| Formula | Case | Functional | Remark | Result |
|---|---|---|---|---|
| hydroxyl-terminated α-Al₂O₃(0001) at a bridging OH coverage of 15.3 nm⁻² | O atom (in C4H10AlO2; bonded to C and Al; one of 2 alike) of the adsorbed product of the step O-AlMe(OiPr)* + H2O2 → O-Al(OMe)(OiPr)* + H2O (earlier: AlMe2(OiPr) monomer binds at O-H and loses Me as CH4), coverage 0.73 per nm² | r2SCAN ΔSCF on r2SCAN+rVV10 geometries | its lab check passed, but had no case like this; the product may have lower forms | binding energy E_b of the oxygen 1s level with respect to the vacuum level of the surface without adsorbates (calibrated to one measured line) 535.03 eV; O 1s relative binding energy (substrate line set to zero) 0.79 eV; O 1s XPS shift due to initial-state effects, measured from the substrate's own peak 0.03 eV; ΔBE_final(O 1s) vs. substrate peak 0.76 eV |
| bare monoclinic ZrO2(-111) | surface O atom (bonded to 3 Zr, and to O of the adsorbate; 0.6 Å below the adsorbate-free surface's top heavy atom) beside adsorbed atomic O, coverage 0.75 per nm² | PBEsol ΔSCF on r2SCAN+rVV10 geometries | its lab check passed, but had no case like this; less sure, as electrons probably drifted into a level that the hole pulls down | binding energy E_b of the oxygen 1s level with respect to the vacuum level of the surface without adsorbates (calibrated to one measured line) 537.79 eV; O 1s relative binding energy (substrate line set to zero) 2.45 eV |
| α-cristobalite SiO2(101) with 4.9 single silanols per nm² | O atom (in C9H17N2O3Ti; bonded to 2 O) of the adsorbed product of the step O-Ti(C5H5)(NMe2)2* + O3 → O-Ti(NMe2)2(C5H5O3)* (earlier: TiCp(NMe2)3 binds at O-H and loses NMe2 as HNMe2), coverage 0.61 per nm² | PBEsol ΔSCF on r2SCAN+rVV10 geometries | its lab check passed, but had no case like this; the product may have lower forms; less sure, as electrons probably drifted into a level that the hole pulls down | binding energy E_b of the oxygen 1s level with respect to the vacuum level of the surface without adsorbates (calibrated to one measured line) 540.29 eV; O 1s relative binding energy (substrate line set to zero) 2.35 eV |
| clean β-Ga₂O₃(010) surface | surface O atom (bonded to 2 Ga, and to Al of the adsorbate; level with the adsorbate-free surface's top heavy atom) beside reacted AlCl3 (split into AlCl2 (on Ga and O) and Cl (on Ga)), coverage 0.73 per nm² | HSE06 ΔSCF on r2SCAN+rVV10 geometries | its lab check passed, but had no case like this; the surface is metastable, as it has a lower form; other products may be lower | binding energy E_b of the oxygen 1s level with respect to the vacuum level of the surface without adsorbates (calibrated to one measured line) 537.11 eV; O 1s relative binding energy (substrate line set to zero) 0.81 eV |
| bare SnO₂ rutile (110) surface | surface O atom (bonded to 2 Sn, and to Hf of the adsorbate; 0.1 Å above the adsorbate-free surface's top heavy atom) beside reacted HfCp(NMe2)3 (split into C9H17HfN2 (on O) and C2H6N (on Sn)), coverage 0.78 per nm² | HSE06 ΔSCF on r2SCAN+rVV10 geometries | its lab check passed, but had no case like this; other products may be lower | binding energy E_b of the oxygen 1s level with respect to the vacuum level of the surface without adsorbates (calibrated to one measured line) 536.71 eV; O 1s relative binding energy (substrate line set to zero) -0.29 eV |
| amorphous SiO2 between TiN(001) electrodes with 1.7 more O per nm² | O atom (bonded to 1 Si at 1.62 Å and 1 Ti at 1.88 Å with an angle of 95°; bonded to the added Ti; 4.0 Å into the amorphous SiO2 from the electrode's outer plane) at Ti on Si's site (2.1 Å into the amorphous SiO2 from the electrode's outer plane) in a stack | PBEsol ΔSCF on r2SCAN geometries | atoms' shifts narrowly missed their lab check; one small model of the interface; the oxide's binding energies are probably too high | O 1s BE (vs. E_F, calibrated to one measured line) 530.55 eV |
| hydroxylated wurtzite ZnO(0001) (5.6 bridging OH/nm²) | O atom (in CHO2; bonded to C, and to Zn of the surface; one of 2 alike) of the adsorbed product of the step OH* + HCOOH → O2CH* + H2O, coverage 0.92 per nm² | r2SCAN ΔSCF on r2SCAN+rVV10 geometries | the slab has an unscreened polarization field; the slab's own field lowers the top's lines by roughly 0.2 eV against the substrate's; the product may have lower forms | binding energy E_b of the oxygen 1s level with respect to the vacuum level of the surface without adsorbates (calibrated to one measured line) 535.61 eV; O 1s relative binding energy (substrate line set to zero) 2.33 eV; O 1s XPS shift due to initial-state effects, measured from the substrate's own peak 1.04 eV |
| stack of HfO₂ (monoclinic, (010) orientation) between TiN(001) electrodes with its oxygen content raised by 3.7 atoms/nm² | O atom (bonded to 3 Hf at 2.01 to 2.15 Å; 2.7 Å from the defect's centre; 4.3 Å into the monoclinic HfO2(010) from the electrode's outer plane) at N on O's site (2.1 Å into the monoclinic HfO2(010) from the electrode's outer plane) in a stack | r2SCAN ΔSCF | atoms' shifts narrowly missed their lab check; one small model of the interface; the oxide's binding energies are probably too high | O 1s BE (vs. E_F, calibrated to one measured line) 530.45 eV |
| p(2×2)-O/Ir(111) (0.25 ML, fcc hollow) | O atom (in C4CrO4; bonded to C, and to Ir of the surface) of reacted Cr(CO)6 (split into C4CrO4 (on Ir), CO2 (with O from the slab, with no bond to the surface) and CO (on Ir)), coverage 0.98 per nm² | r2SCAN ΔSCF on r2SCAN+rVV10 geometries | its lab check passed, but had no case like this; other products may be lower | O 1s binding energy (referenced to the Fermi level, calibrated to one measured line) 531.41 eV |
| TiN(111)–Hf₀.₅Zr₀.₅O₂–TiN(111) sandwich structure with Hf₀.₅Zr₀.₅O₂ in the orthorhombic phase | O atom (bonded to 1 Zr at 2.02 Å and 3 Ti at 2.09 to 2.11 Å; 3.0 Å from the defect's centre; 1.1 Å outside the electrode's outer plane that the polarization points towards) at interstitial N (1.4 Å outside the electrode's outer plane that the polarization points towards) in a stack | PBEsol ΔSCF on r2SCAN geometries | atoms' shifts narrowly missed their lab check; one small model of the interface; the stack's own moments are left out; the oxide's binding energies are probably too high | O 1s BE (vs. E_F, calibrated to one measured line) 531.28 eV |
| hydroxylated hexagonal La₂O₃(0001) (10.0 OH/nm²) | surface O atom (bonded to 5 La; 3.3 Å below the adsorbate-free surface's top heavy atom) beside the adsorbed product of the step O-AlCl2* + H2O → O-AlCl(OH)* + HCl (earlier: AlCl3 monomer binds at O-H and loses Cl as HCl), coverage 0.83 per nm² | r2SCAN ΔSCF on r2SCAN+rVV10 geometries | its lab check passed, but had no case like this; one of several forms of this termination; the surface is metastable, as it has a lower form; the product may have lower forms; a little less sure, as it converged slowly | binding energy E_b of the oxygen 1s level with respect to the vacuum level of the surface without adsorbates (calibrated to one measured line) 531.62 eV |
| clean anatase TiO₂(101) | surface O atom (bonded to 2 Ti, and to Hf of the adsorbate; level with the adsorbate-free surface's top heavy atom; one of 3 alike) beside the adsorbed product of the step Hf(NMe2)3* → Hf(NMe2)2* + NMe2* (earlier: Hf(NMe2)4 dissociates at its bond to NMe2), coverage 0.86 per nm² | PBEsol ΔSCF on r2SCAN+rVV10 geometries | its lab check passed, but had no case like this; the product may have lower forms | binding energy E_b of the oxygen 1s level with respect to the vacuum level of the surface without adsorbates (calibrated to one measured line) 535.69 eV; O 1s relative binding energy (substrate line set to zero) 0.02 eV |
| bare Pt(111) surface | O atom (bonded to C, and to Pt of the surface; accepting an H bond from O) of intact adsorbed hexafluoroacetylacetone (enol), coverage 0.94 per nm² | PBEsol ΔSCF on r2SCAN+rVV10 geometries | its lab check passed, but had no case like this | O 1s binding energy (referenced to the Fermi level, calibrated to one measured line) 530.42 eV |
| am-InGaZnO₄ with a surface OH concentration of 6.9 per nm² | surface O atom (bonded to Ga and 2 Zn; 2.8 Å below the adsorbate-free surface's top heavy atom) beside intact adsorbed (3-dimethylaminopropyl)dimethylindium, coverage 0.86 per nm² | r2SCAN ΔSCF on r2SCAN+rVV10 geometries | its lab check passed, but had no case like this; one small patch, and a learned potential made the glass; the surface is metastable, as it has a lower form; partly dissociated, with a bond stretched by over 18%; a bond of the surface opens | binding energy E_b of the oxygen 1s level with respect to the vacuum level of the surface without adsorbates (calibrated to one measured line) 534.85 eV; O 1s relative binding energy (substrate line set to zero) 0.31 eV; O 1s XPS shift due to initial-state effects, measured from the substrate's own peak -0.14 eV; ΔBE_final(O 1s) vs. substrate peak 0.45 eV |
| W(110)-(2×1) with 0.5 ML of O in threefold hollow sites | surface O atom (bonded to 3 W, and to Hf of the adsorbate; 0.1 Å above the adsorbate-free surface's top heavy atom; one of 2 alike) beside the adsorbed product of the step Hf(NMe2)4 → Hf(NMe2)3* + NMe2*, coverage 0.88 per nm² | RPBE ΔSCF on r2SCAN+rVV10 geometries | its lab check passed, but had no case like this; the product may have lower forms | O 1s binding energy (referenced to the Fermi level, calibrated to one measured line) 531.13 eV |
| Ru(0001)/amorphous SiO₂/Ru(0001) with an excess of 1.1 O atoms nm⁻² | O atom (bonded to 1 Si at 1.57 Å and 1 La at 2.19 Å with an angle of 148°; bonded to the added La; 3.7 Å into the amorphous SiO2 from the electrode's outer plane) at La on Si's site (2.8 Å into the amorphous SiO2 from the electrode's outer plane) in a stack | r2SCAN ΔSCF | atoms' shifts narrowly missed their lab check; one small model of the interface; the oxide's binding energies are probably too high | O 1s BE (vs. E_F, calibrated to one measured line) 530.19 eV |
| hydroxylated monoclinic HfO2(-111), with 2.3 terminal OH, 2.3 bridging OH and 2.3 H2O per nm² | surface O atom (bonded to H and Hf, and to Mo of the adsorbate; accepting an H bond from O; level with the adsorbate-free surface's top heavy atom) beside intact adsorbed MoO2Cl2, coverage 0.76 per nm² | r2SCAN ΔSCF on r2SCAN+rVV10 geometries | its lab check passed, but had no case like this; a bond of the surface opens | binding energy E_b of the oxygen 1s level with respect to the vacuum level of the surface without adsorbates (calibrated to one measured line) 536.48 eV; O 1s relative binding energy (substrate line set to zero) 1.75 eV; O 1s XPS shift due to initial-state effects, measured from the substrate's own peak 0.84 eV; ΔBE_final(O 1s) vs. substrate peak 0.91 eV |
| pristine GaN (101̄0) facet | O atom (bonded to H and C, and to Ga of the surface) of intact adsorbed MeOH, coverage 1.01 per nm² | PBEsol ΔSCF on r2SCAN+rVV10 geometries | its lab check passed, but had no case like this; at best metastable, as a reacted form is lower | binding energy E_b of the oxygen 1s level with respect to the vacuum level of the surface without adsorbates (calibrated to one measured line) 539.45 eV |
| bare C54-TiSi2(001) | O atom (in C3CoO3; bonded to C, and to Ti of the surface; O-C 1.18 Å, O-surface Ti 2.43 Å) of reacted Co(CO)3(NO) (split into C3CoO3 (on Si and Ti), N (on Si and Ti) and O (on Si and Ti)), coverage 0.64 per nm² | PBEsol ΔSCF on r2SCAN+rVV10 geometries | its lab check passed, but had no case like this; the thin slab distorts; the surface is metastable, as it has a lower form; other products may be lower | O 1s binding energy (referenced to the Fermi level, calibrated to one measured line) 532.79 eV |
| Si(100)-(2×1) with one OH and one H coadsorbed on each dimer in a non-alternating arrangement along the row | O atom (in C3HCoNO4; bonded to N, and to Si of the surface) of reacted Co(CO)3(NO) (turned into C3HCoNO4 (with H from the slab, on Si)), coverage 0.85 per nm² | HSE06 ΔSCF on r2SCAN+rVV10 geometries | its lab check passed, but had no case like this; the surface is metastable, as it has a lower form; other products may be lower; less sure, as electrons probably drifted into a level that the hole pulls down | binding energy E_b of the oxygen 1s level with respect to the vacuum level of the surface without adsorbates (calibrated to one measured line) 536.58 eV |
| hydroxylated bixbyite Y2O3(111), with 3.1 bridging OH per nm² | surface O atom (bonded to 3 Y, and to Al of the adsorbate; 0.3 Å below the adsorbate-free surface's top heavy atom) beside the adsorbed product of the step O-H* + AlMe3 → O-AlMe2* + CH4, coverage 0.52 per nm² | HSE06 ΔSCF on r2SCAN+rVV10 geometries | its lab check passed, but had no case like this; the product may have lower forms | binding energy E_b of the oxygen 1s level with respect to the vacuum level of the surface without adsorbates (calibrated to one measured line) 533.60 eV; O 1s relative binding energy (substrate line set to zero) 0.79 eV |
| bare Ti(0001) | O atom (in C5H7O; bonded to C, and to 3 Ti of the surface) of reacted acetylacetone (enol) (split into C5H7O (on Ti), O (on Ti) and H (on Ti)), coverage 0.84 per nm² | RPBE ΔSCF on r2SCAN+rVV10 geometries | its lab check passed, but had no case like this; other products may be lower | O 1s binding energy (referenced to the Fermi level, calibrated to one measured line) 531.61 eV |
| bare cubic TaN(100), distorted | O atom (bonded to C and Si) of intact adsorbed Si(OEt)4, coverage 0.65 per nm² | PBEsol ΔSCF on r2SCAN+rVV10 geometries | its lab check passed, but had no case like this; the thin slab distorts; the surface is metastable, as it has a lower form; the slab is probably too thin, so it may be 0.4 eV off; the hole is probably overscreened in this small cell | O 1s binding energy (referenced to the Fermi level, calibrated to one measured line) 533.40 eV |
| bare Pd(111) surface | O atom (bonded to C, and to Pd of the surface) of intact adsorbed Mo(CO)6, coverage 0.95 per nm² | PBEsol ΔSCF on r2SCAN+rVV10 geometries | its lab check passed, but had no case like this; at best metastable, as a reacted form is lower | O 1s binding energy (referenced to the Fermi level, calibrated to one measured line) 530.86 eV |